Calculated properties

compound  space group  case  theory  remark  result
hydroxylated anatase TiO2(001), with 4.7 terminal OH per nm²  -  surface Ti atom (bonded to 6 O; 1.5 Å below the adsorbate-free surface's top heavy atom) beside intact adsorbed MoF6, coverage 0.78 per nm²  r2SCAN ΔSCF on r2SCAN+rVV10 geometries  its lab check passed, but had no case like this; the real surface's full reconstruction is left out; at best metastable, as a reacted form is lower; less sure for a transition metal in a compound  core-level Ti 2p3/2 binding-energy shift (relative to the substrate's own line) -0.03 eV; initial-state part of the Ti 2p3/2 shift (relative to the substrate's own line) -0.32 eV; final-state (screening) part of the Ti 2p3/2 shift (relative to the substrate's own line) 0.29 eV
reaction Ru(hfac)2(CO)2* → Ru(hfac)2(CO)* + CO* on Ru(0001) precovered with 13.2 Al per nm²  -  1.59 nm² cell, hfac: hexafluoroacetylacetonate  harmonic transition-state theory on r2SCAN+rVV10//rev-vdW-DF2  the same calculation in rev-vdW-DF2 missed its lab check on clean surfaces' barriers; the surface itself rearranges; the search may have missed a lower arrangement of the layer; may be too fast, as any rise to the separated fragments isn't counted  log10 of the reaction probability per collision from the gas (300 °C) 0.0
grain-boundary diffusion of Cu in the fcc Rh Σ5 (001) twist boundary  -  -  DFT (PBEsol)  the same calculation in r2SCAN missed its lab check; may depend on the cell's width  segregation energy from its most stable site in bulk Rh (negative if bound) -0.24 eV
amorphous indium-gallium oxide (1:1 In:Ga)  -  O atom (bonded to 2 In and 1 Ga; 3.65 Å from the defect) at an O vacancy holding two H (charge +2; as one H on metal and a hydroxyl; the missing O was bonded to 2 In and 1 Ga; nearest metals Ga at 1.8 Å, In at 2.3 Å, In at 2.9 Å, In at 3.7 Å and Ga at 3.7 Å)  HSE06 on r2SCAN geometries  such values missed their lab check; a learned potential made the glass  quadrupole coupling C_Q of ¹⁷O 5.28 MHz
α-cristobalite SiO₂(101) with a single-silanol density of 4.9 nm⁻²  -  band of the bend of OH bonded to Si (mixed with the Si-O stretch of OH bonded to Si; 3 modes per cell) at the reacting site after the step Al-O-H* + HfCl4 → Al-O-HfCl3* + HCl (earlier: AlMe3 monomer binds at O-H and loses Me as CH4, then H2O replaces the grafted group's Me with OH, releasing CH4 (twice)), 1.6 nm² supercell  DFT (PBEsol)  not checked against measurements; the product may have lower forms  infrared intensity (per cell, field normal to the surface) 220 km/mol
bare GaAs(110)  -  etch step CH3F(g) → CH3 (on 1 As) + F (on 1 Ga) (CH3F breaking its C-F bond), 1.35 nm² cell  transition-state theory on HSE06-D3(BJ)//r2SCAN+rVV10  not checked against measurements  log10 of the rate of crossing the barrier in s⁻¹ (from the gas at 1 Torr, per free site, 25 °C) -5.7; log10 of the rate of crossing the barrier in s⁻¹ (from the gas at 1 Torr, per free site, 250 °C) -2.5; log10 of the rate of crossing the barrier in s⁻¹ (from the gas at 1 Torr, per free site, 600 °C) -0.5; log10 of the rate constant of crossing the barrier in s⁻¹ (from the adsorbed state, 25 °C) -2.1; log10 of the rate constant of crossing the barrier in s⁻¹ (from the adsorbed state, 250 °C) 3.5; log10 of the rate constant of crossing the barrier in s⁻¹ (from the adsorbed state, 600 °C) 6.5
amorphous Ga-Zn oxide (Ga:Zn = 2:1)  -  Zn atom (bonded to 4 O at 1.92 to 1.96 Å), defect-free, quenched sample 5  HSE06 on r2SCAN geometries  such values missed their lab check; a learned potential made the glass  quadrupole coupling C_Q of ⁶⁷Zn -6.7 MHz
wurtzite-type GaN with lithium substituted on 12.5% and tantalum on 12.5% of the cation sites  -  stress-free, single Ga₃₆Li₆Ta₆N₄₈ special quasirandom structure, collective polarization reversal through the hexagonal-BN-like intermediate  r2SCAN+rVV10  -  mean travel of the anions relative to the cations 1.130 Å; effective charge of an anion over its travel -2.97 e
TiO₂:Er,Ta (rutile, 1 Er_Ti + 1 Ta_Ti in 16 f.u.)  -  lowest-energy config. found, stress = 0, SG Cm, ideal rutile axes, a ≤ b  r2SCAN+rVV10  not checked against measurements; the rutile cell can't hold a distortion that may lower it  lattice constant a 4.621 Å; lattice constant b 4.621 Å; lattice constant c 2.992 Å; volume per formula unit 31.94 Å³; largest deviation of a cell angle from 90° 0.4 degrees
In-Ga-Zn oxide (amorphous, 1:3:2 metal atomic ratio)  -  O atom (bonded to 2 Ga and 1 Zn; 3.79 Å from the defect) at an O vacancy (charge +2; the missing O was bonded to 2 Ga and 1 Zn; nearest metals Ga at 1.9 Å, Zn at 2.6 Å, Ga at 2.6 Å, Ga at 3.3 Å and Zn at 3.4 Å)  DFT (r2SCAN)  such values missed their lab check; a learned potential made the glass  quadrupole coupling C_Q of ¹⁷O 5.87 MHz; field-gradient asymmetry η 0.52
In-Ga-Zn oxide (amorphous, 2:1:3 metal atomic ratio)  -  O atom (bonded to 1 In and 3 Zn; 2.81 Å from the defect) at interstitial H (charge +1; as a hydroxyl; nearest metals In at 2.4 Å, Zn at 2.4 Å, Zn at 2.5 Å, Zn at 2.6 Å and Zn at 2.7 Å)  DFT (r2SCAN)  not checked against measurements; a learned potential made the glass; without the cell's charged background, about 0.2 eV higher per unit of positive charge; with the core hole its sign may differ  initial-state O 1s binding-energy shift (relative to its element's mean in the defect-free film) -0.47 eV; initial-state O 1s binding-energy shift (relative to the same atom without the defect) 0.05 eV
silyl-transfer reaction Al(CH₃)₂Cl + Si₂Cl₆ → Al(SiCl₃)(CH₃)₂ + SiCl₄ in the gas phase  -  -  ωB97X-D3(BJ)  -  Al-Cl distance (reacting bond in the first reactant) 2.11 Å; Al-Cl Mayer bond order (reacting bond in the first reactant) 1.14; Hirshfeld charge on the Al in the first reactant 0.58 e; Si-Si distance (reacting bond in the second reactant) 2.31 Å; Si-Si Mayer bond order (reacting bond in the second reactant) 0.90; Hirshfeld charge on the Si at the reaction site in the second reactant 0.24 e
GaN  -  Fe at the Ga position paired with Al at the Ga position (Fe(Ga)–Al(Ga)), charge 0, spin 5/2, about C1 symmetry, nucleus: Ga with 4 N at 1.94 to 1.95 Å, 3.18 Å from the atom with the most spin, the higher in isotropic coupling's size of 2 such  PBEsol on HSE06 geometries  the isotropic part lacks core polarization  isotropic ⁶⁹Ga hyperfine coupling a 10.3 MHz; axial ⁶⁹Ga hyperfine coupling b (A∥ = a + 2b) 1.18 MHz
In-Ga-Zn oxide (amorphous, 2:1:1 metal atomic ratio)  -  O atom (neighbours Zn at 1.83 Å (which has 3 O), Zn at 1.95 Å (5 O), Zn at 1.97 Å (4 O); 2.78 Å from the defect) at interstitial H (charge -1; as H on metal; nearest metals In at 1.8 Å, In at 2.7 Å, Zn at 2.8 Å, Zn at 2.9 Å and Zn at 3.5 Å)  DFT (r2SCAN)  such values missed their lab check; a learned potential made the glass; usually not the lowest form at this charge  quadrupole coupling C_Q of ¹⁷O -4.01 MHz; field-gradient asymmetry η 0.73
bare Au(111)  -  ordered monolayer of the sulfonic acid C6H6O3S (R-SO3H → RSO3* + ½ H2, R = phenyl), 3.92 molecules per nm², 2 per cell  optB88-vdW on rev-vdW-DF2 geometries  not checked against measurements; noisy by about 0.05 eV; without the herringbone reconstruction  work function of the uncoated surface 5.51 eV
SnZn₂O₄  No. 91  Ni at the Sn position (Ni(Sn))  DD-RSH-CAM  this method missed its lab check on levels  zero phonon line (hole capture at charge -2) 3.04 eV; relaxation energy (hole capture at charge -2) 0.99 eV; mean phonon energy (hole capture at charge -2) 65 meV; lower bound on the Huang Rhys factor (hole capture at charge -2) 15.2; classical barrier to nonradiative capture (hole capture at charge -2) 1.06 eV; emission peak if radiative (hole capture at charge -2) 2.05 eV
rutile SnO₂  -  Sn vacancy paired with Sb at the Sn position (V(Sn)–Sb(Sn)), charge -2, spin 1/2, about C1 symmetry, nucleus: Sb with 6 O at 1.88 to 2.07 Å, part of the defect, 5.11 Å from the atom with the most spin  r2SCAN on HSE06 geometries  not fully relaxed; the sign means little, as η is near 1  quadrupole coupling eQVzz/h of ¹²¹Sb -125 MHz
Si (001) (2×1 phase, H-capped elsewhere)  -  gain peak (mostly the antisymmetric Ge-H stretch of GeH3 bonded to Ge) in the infrared difference spectrum (after less before, reacting groups only, field normal to the surface, 20 cm-1 line width) of the step Ge2H6(g) → Ge2H5* + H* (at the two atoms of one dimer (bare Si and bare Si)), 2.4 nm² supercell  r2SCAN+rVV10  not checked against measurements; the product may have lower forms  infrared intensity gained (per cell, as that of one line of the same height) 81 km/mol
ZrSi₂  No. 63  K at the Zr position (K(Zr)), rich limits from the elemental reference phases or the onset of spontaneous vacancy formation, neglecting secondary compound phases  PBEsol on r2SCAN geometries  not checked against measurements  solution energy (Zr-rich, K from bulk K) 5.07 eV; solution energy (Si-rich, K from bulk K) 2.79 eV
the gas-phase protolysis ScCp3 + HCOOH → Sc(HCOO)Cp2 + CpH  -  -  ωB97X-D3(BJ)  -  reaction entropy at 298 K and 1 bar 19.3 J/(mol K)
N(CH₃)₂* → CH₃NCH₂* + H* on the Mo/Si-terminated (110) surface of tetragonal MoSi₂  -  -  harmonic transition-state theory on r2SCAN+rVV10//rev-vdW-DF2  the same calculation in rev-vdW-DF2 missed its lab check on barriers  log10 of the forward rate constant in s⁻¹ (200 °C) 2.8; log10 of the forward rate constant in s⁻¹ (300 °C) 4.4; log10 of the forward rate constant in s⁻¹ (400 °C) 5.5; log10 of the backward rate constant in s⁻¹ (300 °C, per site at unit coverages) 0.3
N replacing O near the interface of an amorphous HfO₂ layer on amorphous SiO₂  -  layer: amorphous HfO₂, distance from interface 1: 0.7 Å, bonded atoms: 1 Hf + 1 Si  TASK  one site in one model; one charge is only metastable; the glass itself may hold the carrier; not converged with the cell's size; the same calculation in HSE06 missed its lab check  transition level above valence band of amorphous HfO2 (+3/+2) -0.95 eV
NbB₂  No. 191  Zn diffusion via vacancies, occupying the Nb lattice site, associated with a missing Nb atom  PBEsol on r2SCAN geometries  not checked against measurements  solute-vacancy binding energy (positive if they attract) 0.05 eV
AlN  -  H interstitial paired with O at the N position (Hᵢ–O(N)), total magnetic moment 0 μB for q = +2 and 1 μB for q = +1, metastable configuration at q = +2  DFT (r2SCAN)  one charge is never the lowest (negative U); the pair isn't bound at some charges; the carrier changes its orbital on the way; one vibration describes it poorly; such barriers missed their lab check, and real ones can be far lower  classical capture barrier from the configuration-coordinate curves (hole capture at charge +1) 0.12 eV